Calculated properties

loss of one H atom from adsorbed CH4 to the surface, forming CH3* and H*, on Al-terminated NiAl(100) | optB88-vdW//rev-vdW-DF2 (remark: not checked against measurements) | energy of reaction with all species adsorbed separately: -0.73 eV
mono-F-terminated Si(111), one F per top-layer Si, etch step (*Si)3SiF + Br(g) → (*Si)2SiBrF + *Si• (Br• breaking the Si-Si back bond), surface unit cell of 1.15 nm² | rev-vdW-DF2//r²SCAN+rVV10 (remark: not checked against measurements; its electronic state is in doubt; without the halogen atom's spin-orbit coupling) | ΔE from the separated reactants to the product: -1.16 eV
decomposition of chemisorbed or physisorbed SiCl2I to surface-bound SiClI and Cl on Si/Ti-terminated Ti5Si3(0001) | RPBE//rev-vdW-DF2 (remark: not checked against measurements; the program warned about an electronic state) | energy of reaction with all species adsorbed separately: -1.28 eV
bare bixbyite In2O3(111), etch step (*Cl)2(*O)2(*OH)InCl → the surface without it + InCl3(g) (InCl3 leaving; once the site has reacted with 3 HCl), 1.78 nm² cell | rev-vdW-DF2//r²SCAN+rVV10 (remark: not checked against measurements; other bonds change too) | ΔEr (final state: separated products): 2.31 eV | E_des of the gaseous product: 2.34 eV
the reaction Si3H8* → SiH3SiH2SiH2* + H* on Ru/Si-terminated CsCl-type RuSi(110) precovered with 6.2 CO per nm², 0.97 nm² cell | RPBE//rev-vdW-DF2 (remark: not checked against measurements; it may split as it lands) | energy of reaction with all species adsorbed separately: -0.28 eV
otherwise adsorbate-free InP(110) surface, reaction SiH3* → SiH2* + H* (decomposition of an adsorbed fragment; the group's H moves to a surface P atom that is three or more bonds from its site, and its Si atom bonds to a surface In atom that is two bonds from its site) at two bonded surface atoms (In-SiH3 and P-H), surface cell area 1.47 nm² | RPBE//r²SCAN+rVV10 (remark: not checked against measurements) | reaction energy: 0.66 eV | reaction energy to the product at the most stable site found: 0.40 eV
splitting of surface-bound SiH2Cl2 into adsorbed SiH2Cl and one chlorine adatom on the silicon-terminated (112) face of tetragonal WSi2 precovered with 12.9 oxygen atoms per square nanometer, 1.24 nm² surface supercell | RPBE//rev-vdW-DF2 (remark: not checked against measurements; the surface itself rearranges; may include a further rebuilding of the surface) | energy of reaction with all species adsorbed separately: -0.06 eV
hydroxylated monoclinic HfO2(-111), with 2.3 terminal OH, 2.3 bridging OH and 2.3 H2O per nm², reaction O-H* + BCl3 → O-BCl2* + HCl (first ligand exchange), 1.31 nm² surface cell | r²SCAN+rVV10 (remark: not checked against measurements; other bonds change too) | reaction energy from separated reactants to separated products: -1.78 eV
reaction Cu(dmap)2* → Cu(dmap)* + dmap* on Al-terminated θ-CuAl2(001) precovered with 10.9 O per nm², 1.83 nm² cell, dmap: 1-dimethylamino-2-propoxide | rev-vdW-DF2 (remark: this method puts whole depositions too far uphill; the surface itself rearranges; the layer rearranges into a higher form than its reference, and a lower one may exist; an adsorbed state may be short-lived; it may split as it lands; the layer rearranges into a lower form than its reference; the layer has a lower arrangement that the search missed) | energy of reaction with all species adsorbed separately: -2.52 eV
GaF3(01-12) at its fivefold site, ligand transfer F* + SiCl(CH3)3 → Cl* + SiF(CH3)3, which hands Cl to a top Ga atom (originally bonded to 5 F), 2.01 nm² cell | ωB97M-V//r²SCAN+rVV10 (remark: not checked against measurements; the ligand ends on another atom) | ΔE_reaction, most strongly bound state found to noninteracting products: 1.56 eV
reaction Hf(N(CH3)2)Cp(NH)* → HfCp(NH)* + N(CH3)2* on Hf/N-terminated HfN(100) | rev-vdW-DF2 (remark: this method puts whole depositions too far uphill) | energy of reaction with all species adsorbed separately: 0.79 eV
otherwise H-covered Al0.5Ga0.5N(0001), reaction CH3* + H* → CH4(g) (recombinative desorption) at two neighbouring top atoms (Ga-CH3 and Ga-H), H on three top atoms in four, 1.02 nm² cell | RPBE//r²SCAN+rVV10 (remark: not checked against measurements; one random arrangement of the alloy) | ΔE_rxn (to separated products): 1.40 eV | reaction energy with the products still adsorbed: 1.66 eV | energy required to desorb the gaseous product: -0.26 eV
elementary step Ni(CH3N(CH3)CH2CHN(CH3)CH3)(ads) → Ni(ads) + CH3N(CH3)CH2CHN(CH3)CH3(ads) on the Ni(111) surface | optB88-vdW//rev-vdW-DF2 (remark: this method puts whole depositions too far uphill) | energy of reaction with all species adsorbed separately: 0.29 eV
Si30C10O55H30 model of organosilicate glass (SiCOH) with a methyl-to-silicon ratio of 1:3, reaction Si-CH3 + HBr → Si-Br + CH4 of one molecule with one Si-CH3 bond, for one representative 1.83 Å Si–C bond, attacked Si coordinated by 3 O and 1 C, leaving C by 3 H and 1 Si, at 110°, 110° and 112° to the breaking bond | r²SCAN on r²SCAN+rVV10 geometries (remark: the same calculation in r2SCAN+rVV10 missed its lab check on reaction energies; the glass is a bond-switching model) | reaction energy (relative to the gas-phase molecule and pristine glass, by-product in the gas phase, negative if exothermic): -0.90 eV
otherwise clean GaAs(001) with the α variant of the centred 4×4 reconstruction, reaction CH3* + H* → CH4(g) (recombinative desorption) at the two atoms of one dimer (Ga-CH3 and As-H), dimer in the middle position of its block, in-plane cell area 1.28 nm² | HSE06-D3(BJ)//r²SCAN+rVV10 (remark: not checked against measurements; the surface rearranged as it relaxed) | reaction energy including product desorption: -0.18 eV | ΔE_rxn (adsorbed products, before desorption): -0.37 eV | ΔE_des of the gaseous product: 0.19 eV
CH3NC(CH3)(O)O* dissociation to CH3NC(CH3)O* + O* at the (111) surface of copper | RPBE//rev-vdW-DF2 (remark: not checked against measurements) | energy of reaction with all species adsorbed separately: -1.53 eV
CHCHCHCHC* → CHCHCHC* + CH* on the Si-terminated HfSi(210) surface (b < c < a) | rev-vdW-DF2 (remark: not checked against measurements) | energy of reaction with all species adsorbed separately: 0.11 eV
conversion of AlI* + H* to Al* + HI* over Ni2Al3(10-11) with Al termination | r²SCAN+rVV10//rev-vdW-DF2 (remark: this method puts whole depositions too far uphill) | energy of reaction with all species adsorbed separately: 1.94 eV
F-covered Au(111) (3.4 F atoms per nm² on the terrace), etch step *AuF + *F → AuF2(g) (the Au is an adatom, and takes F from the terrace), surface unit cell of 1.16 nm² | rev-vdW-DF2//r²SCAN+rVV10 (remark: not checked against measurements) | surface reaction energy before product desorption: -0.61 eV
ZrI* decomposition to Zr* + I* on Si-terminated ZrSi2(021) (axis convention c < a < b) | r²SCAN+rVV10//rev-vdW-DF2 (remark: this method puts whole depositions too far uphill) | energy of reaction with all species adsorbed separately: 0.44 eV
amorphous SiO2 with 4.1 OH per nm², reaction O-H* + O-Sb(NMe2)2* → (O)2Sb(NMe2)* + HNMe2 (later ligand exchange; following O-H* + Sb(NMe2)3 → O-Sb(NMe2)2* + HNMe2; the grafted Sb is bonded to one O of the surface), 1.45 nm² cell | ωB97M-V//r²SCAN+rVV10 with a CCSD(T) cluster correction (remark: not checked against measurements; may be largely strain; one patch of a glass that a learned potential made) | reaction energy including product desorption: 0.91 eV | ΔE_rxn (adsorbed products, before desorption): 0.02 eV | ΔE_des of the gaseous product: 0.88 eV
silicon-rich hydrogenated amorphous silicon nitride (SiN:H) with 13% H (modelled as Si52N56H16), reaction Si-H + H2 → Si-H + H2 of one molecule with one Si-H bond, at one 1.49 Å bond picked as typical, with the attacked Si bonded to 1 H, 1 N and 2 Si, and the leaving H to 1 Si | r²SCAN+rVV10 (remark: this method missed its lab check on reaction energies; the glass is a bond-switching model; an exchange, so it measures only a rearrangement of the glass) | reaction energy (relative to the gas-phase molecule and pristine glass, by-product in the gas phase, negative if exothermic): 0.00 eV
HCOOH* dissociation to CHOH* + O* at the (100) surface of iridium | RPBE//rev-vdW-DF2 (remark: not checked against measurements) | energy of reaction with all species adsorbed separately: 0.09 eV
CCHCHCHO* dissociation to CCHCHCO* + H* at the (111) surface of platinum | optB88-vdW//rev-vdW-DF2 (remark: not checked against measurements) | energy of reaction with all species adsorbed separately: -0.50 eV